DFT results

Cl_i⁰ in rhombohedral CsICl2 [R-3m] (32-atom supercell, referenced to the pure elements) was studied in SevenNet-0 (machine-learned potential) (remark: doubtful: it relaxed to a cell whose proportions differ from the given one's by over 8%), where its formation energy equals 0.07 eV.

H_i⁰ in 2H-WS2 (W-rich case, periodic cell with 24 atoms) was studied in DFT-LDA (remark: doubtful: it includes the strain energy of another functional's geometry), where its formation energy equals 1.42 eV.

A neutral As interstitial in Ga5AlP3As3 [Pm] (24-atom cell, from the pure elements) was studied in GGA-PBEsol, where its formation energy equals 3.30 eV.

V_O⁰ (next to 3 Rh and 1 Zn) in cubic magnesium zinc rhodium oxide (MgZnRh4O8) [F-43m] (28-atom supercell, referenced to the pure elements) was studied in GGA-PBEsol, where its formation energy equals 2.86 eV.